First-principles data

1. In2Al3P2As3(11-20) slab in R3m, 6.2 Å film: DFT-PBE ionization potential 5.32 eV
2. GaAlSb2(11-20) slab in R3m, 13.0 Å film: rSCAN ionization potential 4.91 eV
3. W2MoS3Se3 in Cm, two-dimensional structure, 2 layers: PBE+D3(BJ) (remark: doubtful) ionization potential 4.82 eV
4. reidite (ZrSiO4) in I41/a, (001) surface plane, 10.5 Å film: HSE06@PBE ionization potential 8.69 eV
5. B2NAs(010) slab in C2/m, 6.6 Å film: PBE+D3(BJ) ionization potential 4.82 eV
6. Al2PAs in R3m, (11-20) surface, 6.0 Å film: HSEsol ionization potential 5.94 eV
7. BN in P-6m2, two-dimensional structure, 2 layers: r2SCAN+rVV10 (remark: doubtful) ionization potential 6.09 eV
8. Zn2PBr in R3m, two-dimensional structure, 3 layers: PBE+D2 (remark: doubtful) ionization potential 4.14 eV
9. SnSiC2(10-10) slab in P63mc, 5.8 Å film: HSE06@PBE ionization potential 5.09 eV
10. GeC in P63/mmc, sheet, 1 layer: HSE06@PBE ionization potential 5.25 eV
11. BaCd2P2(10-11) slab in P-3m1, 3.4 Å film: RPBE ionization potential 3.75 eV
12. KO4Cl, (001) thin film, about 7 Å thick, with S for the outermost O: DFT-PBE ionization potential 6.05 eV
13. kawazulite (Bi2Te2Se), two-dimensional structure, 2 layers: r2SCAN+D3(BJ) ionization potential 5.37 eV
14. Ga2SeS in P3m1, two-dimensional structure, 2 layers: DFT (LDA) (remark: doubtful) ionization potential 5.42 eV
15. Si3H, two-dimensional structure: PBE0@PBE ionization potential 5.50 eV
16. AlOCl in Pmmn, two-dimensional structure, 1 layer: PBEsol+D3 ionization potential 7.77 eV